First-principles data

Mn2Al3Si2 (No. 8) by r²SCAN -> energy of formation -0.15 eV/atom
Tl2CaPtO6 (No. 14) by r²SCAN -> energy of formation -1.28 eV/atom
KYGeS3 (No. 11) by r2SCAN+rVV10 -> energy of formation -1.53 eV/atom
MgGaAl6 (No. 38) by r²SCAN -> energy of formation 0.02 eV/atom